Computed values

crystal; space group; system; functional; mass density [g/cm³]; energy of cohesion [eV per atom]
Ag2ZnPtO4; P2/c; no spin; r²SCAN; 8.66; 3.81